Formula, Space group, Functional, Average volume per atom [Å³/atom]
AlInPd2Ni2Hf2, P-4m2, DFT (r2SCAN), 15.8
AcLi2KAs2, P-3m1, r2SCAN+rVV10, 25.5